Computed values

| Compound | Case | Functional | Remark | Result |
|---|---|---|---|---|
| elementary step (CH₃)₃CNH₂* → (CH₃)₃CNH* + H* on F-covered Mo(110) with 10.7 preadsorbed F atoms per nm² | surface cell area 1.12 nm² | harmonic transition-state theory on rev-vdW-DF2 | this method missed its lab check on clean surfaces' barriers; the layer has a lower arrangement that the search missed; the layer rearranges into a higher form than its reference, and a lower one may exist; any barrier to entering the layer is left out; may be too fast, as any rise to the separated fragments isn't counted | log10 of the reaction probability per collision from the gas (300 °C, if the layer doesn't block it) -0.3 |
| elementary step RuF₅* → RuF₄* + F* on Al-covered Ru(0001) with 13.8 preadsorbed Al atoms per nm² | surface cell area 1.02 nm² | harmonic transition-state theory on rev-vdW-DF2 | this method missed its lab check on clean surfaces' barriers; may be too fast, as any rise to the separated fragments isn't counted; further bonds break past the saddle | log10 of the reaction probability per collision from the gas (300 °C) 0.0 |